DFT results

[TPSS] AuCu2In in P4/mmm (remark: doubtful): mean magnitude of the group velocity on the Fermi surface = 11.32 10⁵ m/s